crystal  space group  theory  result  experiment
Bi2MgO6  P42/mnm  r2SCANh  computed band gap 0.97 eV  band gap = 1.8 eV (approximate, n-type conducting)
monoclinic TiMo₇N₁₂(130) surface  No. 8  GGA-PBEsol  surface energy 2.12 J/m²  -
Cr8PaTiSn7As7O48  C2  r2SCAN+U  volume 10.6 Å³ per atom  -
YTa3N6  P21/m  r2SCAN meta-GGA  net magnetic moment 0.00 μB per atom  -